We ran DFT (PBEsol) on Ti_Sc in a sheet of ScSe2 (1 out of 12) and found that its net spin magnetization integrated over the cell is 1 μB and its maximum local spin moment is 0.273 μB.
We ran GFN1-xTB (tight binding) on TiPt2SSe5 [P3m1] (remark: doubtful: it relaxed to a cell whose proportions differ from the given one's by over 8%) and found that its DOS near E_F (about ±0.4 eV) is 0.997 states/eV per atom.
We ran hybrid DFT (HSE06) on a two-dimensional (2D) nanosheet of SnZnSSe [P3m1] (3 monolayers) (remark: doubtful: the cells may differ in a second way, such as a distortion that only some of them made, so their differences needn't come from the stated change) and found that its conduction-band effective mass is 0.47 m0.
When Hf2ZrSeTe5 [P3m1] is calculated with r2SCAN+D3(BJ), the DOS near E_F (about ±0.4 eV) is 0.211 states/eV per atom.
When Fe4CoPtNi2 [Pmm2] is calculated with PBEsol+DMFT, the maximum PM-phase persistent d-shell moment is 2.455 μB and the maximum short-time (τ = 0) d-shell moment is 2.721 μB.
We ran DFT (LDA) on the Ca3Ga2O6 (101) surface [I4/mmm] (11.1 Å thin film) (remark: doubtful: it includes the strain energy of another functional's geometry) and found that its surface energy is 0.99 J/m^2.
We ran r2SCAN+D3(BJ) on SrPt2Zn3 [P6/mmm] and found that its DOS near E_F (about ±0.4 eV) is 0.357 states/eV per atom.
When MnAl2Ga [P4_2/mnm] is calculated with vdW-DF2 (remark: doubtful: it includes the strain energy of another functional's geometry), the enthalpy of formation is -0.14 eV atom⁻¹.
When Zr4Pd3PtSnGeSi2 [Cm] is calculated with DFT (PBEsol), the directionally averaged hole effective mass (harmonic mean) is 0.574 m0 and the excess enthalpy over a mechanical mixture of Pm Zr4Pt4SnGeSi2 and Pm Zr4Pd4SnGeSi2 is 0.505 meV/atom.
We ran DFT (PBEsol) on Al_Cu in L1₁-ordered PtCu (1 out of 16) and found that its DOS near E_F (about ±0.4 eV) is 0.498 states/eV per atom.
We ran PET-OMat-S (machine-learned potential) on the (110) surface of Mo4Cr [I4/m] (14.6 Å film) and found that its surface energy is 2.96 J/m^2.
We ran hybrid DFT (HSE06) on the (100) surface of InAlO3 [Pnma] (5.2 Å film) and found that its E_vac − E_VBM is 7.25 eV.
When Sb_Se (site 1 of 2) in Ag2Ga2Se3Te [C2] (1 out of 12) is calculated with r2SCAN+D3(BJ) (remark: doubtful), the net spin magnetization integrated over the cell is 0.198 μB and the maximum local spin moment is 0.048 μB.
When substitutional K on the Ti site in ε-Ti2N [P4_2/mnm] (1 out of 16) is calculated with DFT (r2SCAN), the DOS near E_F (about ±0.4 eV) is 0.573 states/eV per atom.
When the (110) surface of cadmium fluoride (CdF2) [P4_2/mnm] (7.2 Å thin film) is calculated with hybrid DFT (HSE06), the calculated band gap E_g is 4.75 eV. In the lab, bulk CdF2 (Fm-3m) shows a band gap of 8.0 eV (approximate).
When Ir8SiO15 [R3] (pair in the close arrangement) is calculated with DFT (PBEsol), the DOS near E_F (about ±0.4 eV) is 0.577 states/eV per atom.
We ran r2SCAN+D4 on the Sr2CaO3 (10-10) surface [P-3m1] (9.2 Å thin film) and found that its E_vac − E_VBM is 3.15 eV.
When CaTi2O4-type magnesium aluminate is calculated with DD-RSH-CAM, the calculated largest spacing between adjacent energy levels near the Fermi level is 9.391 eV and the calculated HOMO-LUMO energy gap ΔE_HL is 9.391 eV.
When the Ag5In2Sn2 (001) surface [P-1] (11.2 Å thin film) is calculated with hybrid DFT (HSE06), the calculated band gap E_g is 0.00 eV.
When Ir substituting for Pt (4-fold site) in Pd3Pt2NiGe3 [Pm] (1 in 8) is calculated with TM, the DOS near E_F (about ±0.4 eV) is 0.308 states/eV per atom.
When the FeIr2Rh (100) surface [I4/mmm] (5.7 Å thin film) is calculated with r2SCAN+rVV10, the magnetization M is 1.00 μB/atom.
We ran PET-MAD-S 1.6 (machine-learned potential) on Au_Cu (site 2 of 3) in MoCu5 [P4/mmm] (1 out of 45) and found that its substitutional energy is -0.05 eV.
When a neutral Hf interstitial in Hf4Bi2AsP [P-3m1] (32-atom cell) is calculated with DFT (LDA), the DOS near E_F (about ±0.4 eV) is 0.380 states/eV per atom.
We ran DFT (r2SCAN) on Mg6Se2STe3 [P31m] and found that its K_0 is 44 GPa.